Computed values

[LAK on r2SCAN geometries] InGaZnO4 in the amorphous phase, Zn atom (bonded to 4 O; 3.83 Å from the defect) at an O vacancy holding one H (charge +1; as H on metal; the missing O was bonded to 1 In and 2 Zn; nearest metals Zn at 2.0 Å, In at 2.1 Å, Zn at 2.3 Å, Ga at 2.8 Å and Ga at 3.0 Å) (remark: such values missed their lab check; a learned potential made the glass): C_Q (e²qQ/h) of ⁶⁷Zn = 23.6 MHz